Simulation summary

Formula; Symmetry; System; Method; Nearest-neighbour Rh–P distance, charge state +2 [Å]; off-centre displacement of the Rh atom at charge +2 [Å]; Nearest-neighbour Rh–P distance, charge state +1 [Å]; off-centre displacement of the Rh atom at charge +1 [Å]; Nearest-neighbour Rh–P distance, charge state 0 [Å]; off-centre displacement of the Rh atom at charge 0 [Å]
ordered Ga0.25Al0.75P; No. 215; Rh_Al defect, an ordered alloy; DFT-HSE06; 2.27; 0.01; 2.28; 0.08; 2.32; 0.00